Q: What does TASK give for silicon phosphide (SiP) [P-3c1, No. 165]?
A: The calculated offset of the lowest direct gap above the band gap from the TASK meta-GGA is 0.19 eV.

Q: What does TASK give for AgHg<sub>2</sub>GaS<sub>4</sub> [I-42m, No. 121]?
A: The calculated offset of the lowest direct gap above the band gap from the TASK meta-GGA is 0.00 eV.